the gas-phase addition RuOF4 + H2S → Ru(OH)(SH)F4 / ωB97X-D3(BJ) (remark: spin-contaminated) / Hirshfeld charge at the Ru center of the product: 0.84 e
homogeneous gas reaction RuOF4 + HF → Ru(OH)F5 (addition route) / ωB97X-D3(BJ) (remark: spin-contaminated) / Hirshfeld charge at the Ru center of the product: 0.93 e